Q: What does RPBE//r2SCAN+rVV10 give for the etch step *ReO3 + *F → ReO3F(g) (the Re is an adatom, and takes F from the terrace) on Re(0001) with a terrace F density of 1.0 per nm² (A = 1.05 nm² per surface cell) (remark: not checked against measurements; a structure isn't fully relaxed)?
A: The reaction energy to the most stable adsorbed product state found is 0.07 eV and the product desorption energy from the most stable adsorption geometry found is 0.67 eV.

Task: estimate the RPBE//rev-vdW-DF2 result for SiBr$_{3}$CH$_{3}$(ads) → SiBr$_{3}$(ads) + CH$_{3}$(ads) on C49-TiSi$_{2}$(021) (Si termination, a < c < b) (remark: not checked against measurements).
Answer: reaction energy with each species adsorbed separately -0.20 eV

Task: estimate the optB88-vdW//rev-vdW-DF2 result for the loss of one F atom from adsorbed CF$_{2}$ to the Ir(111) surface, leaving CF* and F* (remark: not checked against measurements).
Answer: reaction energy with each species adsorbed separately -0.56 eV

Q: What does r2SCAN+rVV10 give for the reaction O-[C4H12NSi]* + RuCp2 → O-Ru(C5H5)* + [C4H12NSi]C5H5 (RuCp2 = bis(cyclopentadienyl)ruthenium) at a full inhibitor layer of bis(dimethylamino)dimethylsilane (bound by SiMe2(NMe2)2 + H* → SiC4H12N* + C2H7N; 2.1 per nm²), less one molecule per cell, on amorphous SiO$_{2}$ surface with an OH density of 4.1 nm⁻² (slab cell with a surface area of 1.45 nm²) (remark: not checked against measurements; one patch of a glass that a learned potential made; the reference layer relaxed to a lower form; the slab has a lower form)?
A: The reaction energy from the separated reactants to the adsorbed products is 2.44 eV and the reaction energy including product desorption, relative to the separated reactants is 3.58 eV.